Computed values

Ba2Mn2OSe2F2 in I4/mmm, F migration by the interstitial mechanism, charge: -1, path: the easiest / HSE06 on a learned potential's paths / migration barrier Em: 0.31 eV
LiTaO3 in R3c, Ca migration by the interstitial mechanism, rhombohedral, charge +2 / HSE06 (remark: In r2SCAN the search met a form with two or more host atoms on other elements' sites, 3.2 eV under the path's top) / energy barrier for three-dimensional migration: 4.60 eV
zincblende GaP, Ge hopping between interstitial positions, charge state +2 / r2SCAN / energy barrier for three-dimensional migration: 1.28 eV
Zn₂TeSe in P4̄m2, Zn hopping between interstitial positions, ion charge: 2, path: the easiest / HSE06 on a learned potential's paths / migration barrier Em: 0.25 eV